First-principles data

We ran HSE06 on an O interstitial in 4H-CSi (net spin 1 μB at charge -1 and 0 μB at charge -2, in a metastable form at charge -1) (remark: one charge is never the lowest (negative U); such values missed their lab check) and found that its emission width at 0 K (electron capture at charge -1) is 0.65 eV. When a Ga-on-N antisite in GaN (net spin 2 μB at charge 0 and 1 μB at charge -1) is calculated with HSE06 (remark: such values missed their lab check), the emission width at 0 K (hole capture at charge -1) is 0.37 eV. We ran HISS on Se on N's site in beta-Si3N4 [P63/m] (on the N site with 3 Si neighbours at a mean 1.74 Å, net spin 0 μB at charge -1 and 1 μB at charge -2, in a metastable form at charge -1) (remark: it has rearranged away from the named sites; one charge is never the lowest (negative U); such values missed their lab check) and found that its emission width at 0 K (hole capture at charge -2) is 0.49 eV. We ran HSE06 on a Rh-on-Hf substitution in baddeleyite-type HfO$_{2}$ (net spin 1 μB at charge 0 and 0 μB at charge -1) (remark: such values missed their lab check) and found that its emission width at 0 K (electron capture at charge 0) is 0.52 eV. We ran DD-r2SCAN on a C-vacancy complex in Si (net spin 1 μB at charge +1 and 0 μB at charge 0) (remark: the spin is unsure; may be a broken-symmetry spin state; such values missed their lab check) and found that its emission width at 0 K (electron capture at charge +1) is 0.06 eV. When Pt on Si's site in α-quartz SiO2 [P3221] (net spin 1 μB at charge -1 and 0 μB at charge -2, in a metastable form at charge -2) is calculated with r2SCAN (remark: such values missed their lab check), the emission width at 0 K (electron capture at charge -1) is 0.58 eV and the emission width at 0 K (hole capture at charge -2) is 0.54 eV. We ran r2SCAN on a Fe interstitial in zinc-blende GeSi [No. 216] (an ordered alloy, net spin 3 μB at charge +1 and 2 μB at charge 0) (remark: such values missed their lab check) and found that its emission width at 0 K (electron capture at charge +1) is 0.10 eV. When interstitial vanadium (V, which isn't a vacancy) in diamond-cubic Ge [Fd-3m] (net spin 3 μB at charge +2 and 4 μB at charge +1) is calculated with DD-r2SCAN (remark: such values missed their lab check), the emission width at 0 K (electron capture at charge +2) is 0.04 eV and the emission width at 0 K (hole capture at charge +1) is 0.04 eV.